Calculated properties

r²SCAN gives a Zn atom (bonded to 4 O at 1.97 to 1.99 Å) in amorphous InGaZnO4 generated with a cooling rate of 3 K/ps (undefected host, quenched structure no. 1) (remark: such values missed their lab check; a learned potential made the glass) a quadrupole coupling C_Q of ⁶⁷Zn of -17.4 MHz and a field-gradient asymmetry η of 0.54. PBE0-D3(BJ)/SMD//B3LYP-D4 gives silicon–carbon bond cleavage by HF under aqueous conditions for SiC or SiCO modeled as the cluster SiF3-CH(SiH3)2 (extra explicit waters: 3, etchant: 1 M, mechanism: associative, path: alternative to the lowest found) (remark: this method missed its lab check) a Gibbs energy barrier at 25 °C (largest rise from the reactants or any minimum reached first) of 158.0 kJ/mol. rev-vdW-DF2 gives SiH3 adsorbed on Mo(111) a shortest bond from adsorbate Si to surface Mo of 2.46 Å, a shortest bond from adsorbate H to surface Mo of 1.96 Å and a longest Si-H bond length within the adsorbate of 1.64 Å. ωB97M-V/C-PCM//B3LYP-D4 gives the wet-etch step in which HF in water breaks the B-O bond of the B2O3 cluster model B(OH)2-OB(OH)2 (extra explicit waters: 3, etchant: 1 M, mechanism: associative, path: alternative to the lowest found) (remark: this method missed its lab check) a Gibbs energy barrier at 25 °C (largest rise from the reactants or any minimum reached first) of 60.1 kJ/mol. RPBE + dilute-defect thermodynamics with r2SCAN vibrations gives a missing Si atom (VSi) in Ni2Si (space group Pnma, #62) (remark: the same calculation in r2SCAN missed its lab check on diffusion in compounds) a log10 of the equilibrium concentration per lattice site at 400 °C (stoichiometric crystal) of -7.4, a log10 of the equilibrium concentration per lattice site at 400 °C (0.2 at.% excess Ni) of -4.8 and a log10 of the equilibrium concentration per lattice site at 400 °C (0.2 at.% excess Si) of -15.1. LAK with a full core hole on r2SCAN geometries predicts that an O atom (neighbours Ga at 1.84 Å (which has 4 O), In at 2.21 Å (6 O), In at 2.36 Å (5 O)) in amorphous In-Ga-Zn-O (In:Ga:Zn = 5:1:6) (pristine structure from quench run 3, 1 eV line broadening, absolute energy scale set by the measured peak of ZnO) (remark: such values missed their lab check; a learned potential made the glass) has an onset of the O K-edge absorption (where the cross-section reaches 0.25 Mb) of 531.48 eV, a centroid of the O K-edge absorption (over 528 to 548 eV) of 538.02 eV, a peak energy of the O K-edge absorption (1st of 3 peaks) of 532.8 eV, a peak energy of the O K-edge absorption (2nd of 3 peaks) of 537.0 eV and a peak energy of the O K-edge absorption (3rd of 3 peaks) of 540.2 eV. r²SCAN gives a Ga atom (neighbours O at 1.80, 1.86 and 1.89 Å; nearest metal Ga at 2.95 Å; 1.78 Å from the defect) with the most spin in its sphere at an O vacancy (charge +1; the missing O was bonded to 3 Ga; nearest metals Ga at 1.8 Å, Ga at 1.8 Å, Ga at 2.8 Å, Ga at 3.1 Å and Ga at 3.6 Å) in a-Ga2O3 (remark: a learned potential made the glass; this form is never the stable one in HSE06) a net s spin on the atom (in its PAW sphere) of 0.096 electrons, a net p spin on the atom (in its PAW sphere) of 0.104 electrons and a net d spin on the atom (in its PAW sphere) of 0.006 electrons. ωB97M-V//ωB97X-D3(BJ) predicts that gaseous OsI4 (name: osmium tetraiodide) has a change in the anion's energy on relaxing from the neutral's geometry of -0.87 eV. ωB97M-V//ωB97X-D3(BJ) gives the reaction W(PF3)2(g) + e⁻ → W(PF3)⁺(g) + PF3⁻(g) + e⁻ (remark: not checked against measurements) a thermochemical threshold energy at 0 K of 8.72 eV. optB88-vdW//rev-vdW-DF2 gives the reaction AlH(CH3)2Cl* + CoCl* → AlH(CH3)Cl* + Co(CH3)Cl* on the Al/Co-terminated CoAl(110) surface (remark: this method puts whole depositions too far uphill; the program warned about an electronic state) a reaction energy (each species adsorbed separately) of -0.21 eV. r²SCAN gives a vacancy of Si next to interstitial H in β-Si3N4 (space group P63/m) (charge -3, Cs symmetry, local vibrational mode: the 2nd highest of 2 found about its light atoms, a bend or wag of H across its bond to N) an isotope shift of the harmonic wavenumber (¹⁵N in place of ¹⁴N at an N 1.03 Å from the defect's H) of -13.1 cm-1. PW6B95-D3(BJ)//ωB97X-D3(BJ) predicts that the gas-phase reaction HF + SiCl(OSiH3)3 → HCl + SiF(OSiH3)3 (second reactant: a molecular model of a chloride; surface modeled: silica) (remark: not checked against measurements) has a reaction enthalpy at 298 K of -53.3 kJ/mol. HISS predicts that O vacancy close to the Ge(001)/GeO2 interface (d = 3.5 Å from interface 2 into a-GeO2, local coordination 2 × Ge) (remark: one site in one model; shallow levels aren't counted) has a stable charge across the gap of Ge of 0.00 e. ωB97M-V//ωB97X-D3(BJ) predicts that gaseous Rh(OH)⁻ (doublet, anion of: hydroxorhodium) (remark: a ground state's spin is unsure; spin-contaminated) has an electronic energy of the quartet relative to the doublet of 0.11 eV. r2SCAN+rVV10 gives an unsupported 8-cation-layer HfO2 (100) slab cleaved from the tetragonal P42/nmc phase (both surfaces with 2 × (2 F in place of one O) per 37 Å² cell each, indexed to a 3.6 Å × 3.6 Å × 5.2 Å cell) (remark: not checked against measurements; it may have no barrier to the lower form; only metastable; the k-mesh can miss a band edge) an electron affinity (from the bulk band edge, mean of both faces) of 4.80 eV. r2SCAN+rVV10 predicts that one Co atom on free-standing monolayer h-BN with a six-atom hole (one ring) whose 6 rim atoms each carry one H (adatom at its adsorption site, supercell with 72 sheet atoms) has a highest filled level relative to the vacuum (on the atom's side) of -4.07 eV and a lowest empty level relative to the vacuum (on the atom's side) of -2.42 eV. r2SCAN + spin-orbit coupling + Boltzmann transport with a constant mean free path gives IrTiGe (space group Pnma, #62) (r²SCAN meta-GGA geometry, axes labelled c, a, b from longest to shortest) (remark: not checked against measurements) a transverse orbital magnetoresistance Δρ/ρ (averaged over three axes, with field times mean free path at 100 T nm) of 1.4 %, a transverse orbital magnetoresistance Δρ/ρ (averaged over three axes, with field times mean free path at 1000 T nm) of 45 %, a longitudinal orbital magnetoresistance Δρ/ρ (averaged over three axes, with field times mean free path at 100 T nm) of 0.51 % and a longitudinal orbital magnetoresistance Δρ/ρ (averaged over three axes, with field times mean free path at 1000 T nm) of 14 %. ωB97X-D3(BJ) predicts that gaseous Se(OMe)2⁻ (doublet, anion of: dimethoxoselenium) has a Se-O distance (center to ligand) of 1.989 Å and a O-Se-O angle of 163 degrees. PBEsol (partly with r2SCAN force constants) + T-matrix and Boltzmann transport gives W replacing Al (WAl) in B3 AlP (charge state +1, 2 unpaired electrons, free-carrier scattering neglected, defect concentration 1 × 10²⁰ cm⁻³) (remark: the same calculation in r2SCAN missed its lab check on dopants that give free carriers; the defect's scattering is probably a little low; leaves out scattering by the defect's spin or reorientation) a lattice thermal conductivity at 300 K (free paths limited by boundaries to 20 nm) of 8.70 W/(m K), a lattice thermal conductivity at 300 K (free paths limited by boundaries to 100 nm) of 15.3 W/(m K) and a lattice thermal conductivity at 300 K (free paths limited by boundaries to 1000 nm) of 21.7 W/(m K). HSE06 (partly with r2SCAN force constants) + T-matrix and Boltzmann transport gives Be replacing C (BeC) in beta-SiC (defect conc. 1E20/cm³, zero charge, 2 unpaired e⁻) (remark: the same calculation in r2SCAN missed its lab check; leaves out scattering by the defect's spin or reorientation; may not be converged in the phonon mesh; from a small supercell, whose images affect the defect strongly) a reduction of the lattice thermal conductivity at 300 K of 67 % and an added thermal resistivity at 300 K of 3.8 m K/kW. r²SCAN gives (111) cleavage through a layer of interstitial H in Cu (space group Fm-3m, #225) (hydrogen sheet concentration 36.17/nm², equivalent to 2 in each primitive planar cell, neutral supercell, split at an interlayer distance of 2.06 Å) (remark: not checked against measurements; the guests by themselves already part the crystal) a relaxed work of separation (both faces together) of 0.085 J/m². transition-state theory with Eckart tunneling on PW6B95-D3(BJ)//ωB97X-D3(BJ) predicts that the gas-phase protolysis HfI4 + N2H4 → Hf(NH2NH)I3 + HI (remark: the same calculation in ωB97M-V missed its lab check on rates) has a log10 of the rate constant in cm³ molecule⁻¹ s⁻¹ (100 °C, high-pressure limit) of -13.9, a log10 of the rate constant in cm³ molecule⁻¹ s⁻¹ (200 °C, high-pressure limit) of -13.8, a log10 of the rate constant in cm³ molecule⁻¹ s⁻¹ (300 °C, high-pressure limit) of -13.8 and a log10 of the rate constant in cm³ molecule⁻¹ s⁻¹ (400 °C, high-pressure limit) of -13.7. r²SCAN predicts that Si in place of Zr in the TiN(111)/Hf0.5Zr0.5O2 (orthorhombic)/TiN(111) heterostructure with a surplus of 5.6 O per nm² (host: orthorhombic Hf0.5Zr0.5O2, site coordination: 6 O, separation from the outer electrode plane at interface 2: 3.2 Å, density: 6.3×10¹³ cm⁻²) (remark: one site in one model; the oxide holds a little charge at the Fermi level; only its sign was checked against measurements) has a shift of the electron barrier (positive if the effective work function rises) of -0.01 eV. PBEsol gives monoclinic (P21/c) Hf0.5Zr0.5O2 with Y on 6.25% of the cation sites, Ge on 3.12% of the cation sites and compensating vacancies on 1.56% of the O sites (stress-free, one quasi-random Zr15Hf14Y2GeO63 cell) (remark: not checked against measurements) a calculated band gap (counting any defect levels) of 3.5 eV. HSE06 (partly with r2SCAN force constants) + T-matrix and Boltzmann transport predicts that Ti replacing Ga (TiGa) in wurtzite GaN (space group P63mc, #186) (defect charge +1, conc. 1E20 cm-3, w/o free-carrier scattering, directional avg.) (remark: the same calculation in r2SCAN missed its lab check on dopants that give free carriers; the defect's scattering is probably a little low; from a small supercell, whose images affect the defect strongly) has a reduction of the lattice thermal conductivity at 300 K of 23 % and an added thermal resistivity at 300 K of 1.3 m K/kW. LAK on r2SCAN geometries predicts that an O atom (neighbours Ga at 1.87 Å (which has 4 O), Zn at 1.92 Å (3 O), Zn at 2.03 Å (4 O), In at 2.52 Å (6 O); 3.32 Å from the defect) at an O vacancy (charge +1; the missing O was bonded to 2 In and 2 Zn; nearest metals Zn at 1.7 Å, In at 2.3 Å, In at 2.8 Å, Zn at 3.1 Å and Ga at 3.1 Å) in amorphous In-Ga-Zn-O (In:Ga:Zn = 1:1:2) (remark: not checked against measurements; a learned potential made the glass; it may ionize in a larger cell; this form is never the stable one in HSE06) has an isotropic ¹⁷O hyperfine coupling of -101 MHz, a principal ¹⁷O hyperfine value (smallest in size) of -87.0 MHz, a principal ¹⁷O hyperfine value (middle in size) of -88.0 MHz and a principal ¹⁷O hyperfine value (largest in size) of -127 MHz. r2SCAN-D4/SMD//B3LYP-D4 with no outer waters predicts that the aqueous equilibrium [Ge(OH)5]⁻ + C6H6O2 ⇌ [Ge(C6H4O2)(OH)3]⁻ + 2 H2O (ligand, in any protonation state: catecholate) (remark: not checked against measurements, and ωB97M-V/SMD's mean absolute error on binding constants is 8.1 log units) has a log10 of the equilibrium constant at 25 °C of 8.7. rev-vdW-DF2 gives the band of the O-H stretch of OH bonded to two Al (the higher in wavenumber of 2 such; 2 modes per cell) at the reacting site before the step O-H* + HfCl4 → O-HfCl3* + HCl on hydroxylated alpha-Al2O3 (0001) carrying 15.3 × 10¹⁴ bridging OH/cm² (1.4 nm² supercell) (remark: not checked against measurements) an infrared intensity (per cell, field normal to the surface) of 20 km/mol. PBEsol on rescaled r2SCAN geometries predicts that a free-standing 0.55 nm diameter [100] nanowire of Mo3Si (space group Pm-3n) (8 atoms per repeat, as Mo6Si2) (remark: this method missed its lab check on elements' work functions) has a work function of 4.29 eV. r2SCAN ΔSCF on r2SCAN+rVV10 geometries gives a surface N atom (bonded to 5 Zr; level with the surface's top heavy atom; one of 13 alike) of bare ZrN(100) (remark: its lab check passed, but had no case like this) a core-level N 1s binding energy (from the Fermi level, calibrated to one measured line) of 396.90 eV, a core-level N 1s binding-energy shift (relative to the substrate's own line) of -0.40 eV, an initial-state part of the N 1s shift (relative to the substrate's own line) of -0.26 eV and a final-state (screening) part of the N 1s shift (relative to the substrate's own line) of -0.14 eV. r2SCAN+rVV10 with HSE06 band edges predicts that In replacing Ge (InGe) in cristobalite-like GeSe2 (space group I-42d, #122) (remark: a further charge may be stable; this method missed its lab check) has a highest stable charge of 0.00 e and a lowest stable charge of -1 e. r2SCAN + harmonic transition-state theory on rescaled RPBE geometries and vibrations gives O migration by the interstitial mechanism in Co (space group P63/mmc) (ferromagnetic, in the fastest direction, nearly isotropic) (remark: the same calculation in RPBE missed its lab check on diffusivities; this functional tends to overestimate metals' moments) a log10 of the diffusivity in m²/s (100 °C) of -18.9, a log10 of the diffusivity in m²/s (400 °C) of -13.3, a log10 of the diffusivity in m²/s (800 °C) of -10.7, an activation energy of diffusion (Arrhenius slope at 400 °C) of 0.93 eV and a log10 of the diffusion prefactor D0 in m²/s (400 °C) of -6.3.